First-principles data

C_O with added H near the a-Al2O3/a-InGaZn4O7 interface, 0.3 Å into the amorphous Al2O3 from interface 1 by r2SCAN (remark: one site in one model; includes a wider rearrangement of the stack; its depth differs with its charge; the passivant doesn't stay bonded at the defect; a nearby site is lower; a lower state of another sort isn't counted; an unsure charge correction; not checked against measurements) -> E_bind (> 0 if bound) relative to interstitial H 6.9 Å into amorphous InGaZn4O7, E_F at VBM (a-InGaZn4O7) -0.38 eV, E_b (positive if bound) vs. interstitial H 6.9 Å into amorphous InGaZn4O7, E_F at mid-gap of amorphous InGaZn4O7 -0.38 eV